Calculated properties

[r2SCAN+rVV10] KYGe2Cl8 (P-1): mean Bader charge (K) = 0.87 e, mean Bader charge (Y) = 2.19 e, mean Bader charge (Ge) = 1.20 e, mean Bader charge (Cl) = -0.68 e